DFT results

NH2 adsorbed on Mo(321) precovered with 6.3 Br per nm², 1.11 nm² cell | rev-vdW-DF2 | net Bader charge on the adsorbate -0.43 e | work function change on adsorption -0.22 eV | highest harmonic wavenumber of the adsorbate 3409 cm-1
BF3/Si(111):Cl, with each top-layer Si bonded to a single Cl, 0.87 intact molecules per nm² | r²SCAN+rVV10 | net Bader charge on the adsorbate -0.01 e | vacuum level shift on adsorption 0.01 eV
SiH3SiH2SiH2/TaSi2(10-12) (Si-terminated, Si precoverage 11.8 nm⁻²), 1.53 nm² surface supercell | rev-vdW-DF2 | net Bader charge on the adsorbate 0.12 e | work function change on adsorption -0.24 eV | highest harmonic wavenumber of the adsorbate 2153 cm-1
CHNH2 on θ-CuAl2(101), Al/Cu termination | rev-vdW-DF2 | net Bader charge on the adsorbate -1.13 e | work function change on adsorption (one adsorbate per 1.41 nm²) -0.36 eV | highest harmonic wavenumber of the adsorbate 3316 cm-1
adsorbed SiHCl3 on CoSi(100) (mixed Co/Si termination, CH2CHCH2 precoverage 3.4 nm⁻²), 1.17 nm² surface supercell | rev-vdW-DF2 (remark: the layer rearranges into a higher form than its reference, and a lower one may exist) | net Bader charge on the adsorbate -0.41 e | work function change on adsorption 0.57 eV | highest harmonic wavenumber of the adsorbate 1851 cm-1
IrCl3 on the (111) surface of iridium precovered with 7.8 silicon atoms per nm², 1.03 nm² surface supercell | rev-vdW-DF2 (remark: the surface itself rearranges; a pose with a barely broken bond is lower; an adsorbed state may be short-lived; it may split as it lands) | net Bader charge on the adsorbate -1.76 e | work function change on adsorption 0.60 eV | highest harmonic wavenumber of the adsorbate 306 cm-1
atomic H on Al-precovered (14.3 nm⁻²) Al/Co-terminated CoAl(110), 0.91 nm² surface supercell | rev-vdW-DF2 | net Bader charge on the adsorbate -0.70 e | work function change on adsorption 0.50 eV | highest harmonic wavenumber of the adsorbate 1801 cm-1
SiH3N(CH3)2 adsorbed on Si-terminated C54-TiSi2(111) precovered with 3.9 (Cp) per nm², 1.82 nm² surface supercell | rev-vdW-DF2 (remark: it may split as it lands; the layer has a lower arrangement that the search missed) | net Bader charge on the adsorbate 0.00 e | work function change on adsorption 0.05 eV | highest harmonic wavenumber of the adsorbate 3005 cm-1
atomic O adsorbed on Ru(10-15) precovered with 1.2 dmpd per nm², 1.69 nm² cell, dmpd: 2,4-dimethylpentadienyl | rev-vdW-DF2 | net Bader charge on the adsorbate -0.84 e | work function change on adsorption 0.08 eV | highest harmonic wavenumber of the adsorbate 554 cm-1
SiBr/Mo3Si(110) (Si-terminated, Si precoverage 17.7 nm⁻²), 1.35 nm² surface supercell | rev-vdW-DF2 (remark: the surface itself rearranges; the search may have missed a lower arrangement of the layer) | net Bader charge on the adsorbate -0.02 e | work function change on adsorption 0.04 eV | highest harmonic wavenumber of the adsorbate 405 cm-1
CHCHCHCHCH adsorbed on the Rh(100) surface | rev-vdW-DF2 | net Bader charge on the adsorbate -0.51 e | work function change on adsorption (one adsorbate per 1.16 nm²) -0.65 eV | highest harmonic wavenumber of the adsorbate 3011 cm-1
CH3 adsorbed on Al/Ni-terminated NiAl(110) precovered with 3.2 Al(CH3) per nm², 0.94 nm² cell | rev-vdW-DF2 | net Bader charge on the adsorbate -0.64 e | work function change on adsorption -0.11 eV | highest harmonic wavenumber of the adsorbate 2998 cm-1
NH on Al-terminated Ni2Al3(10-11) | rev-vdW-DF2 | net Bader charge on the adsorbate -1.68 e | work function change on adsorption (one adsorbate per 1.21 nm²) -0.19 eV | highest harmonic wavenumber of the adsorbate 3365 cm-1
SiH3SiHSiH3 adsorbed on Si-terminated MnP-type RhSi(011) (axes b < a < c) precovered with 4.4 CH2CHCH2 per nm², 1.58 nm² cell | rev-vdW-DF2 (remark: the layer rearranges into a higher form than its reference, and a lower one may exist; a pose with a barely broken bond is lower; an adsorbed state may be short-lived) | net Bader charge on the adsorbate 0.26 e | work function change on adsorption -0.12 eV | highest harmonic wavenumber of the adsorbate 2140 cm-1
Cl* on Ni/Si-terminated NiSi(111) with 2.6 PF3* per nm², 1.16 nm² surface supercell | rev-vdW-DF2 | net Bader charge on the adsorbate -0.73 e | work function change on adsorption 0.07 eV | highest harmonic wavenumber of the adsorbate 309 cm-1
CH3N(CH2)CH2CH2N(CH3)CH3 adsorbate on the Co/Si-terminated CoSi2(110) facet | rev-vdW-DF2 | net Bader charge on the adsorbate -0.60 e | work function change on adsorption (one adsorbate per 1.21 nm²) -1.55 eV | highest harmonic wavenumber of the adsorbate 3037 cm-1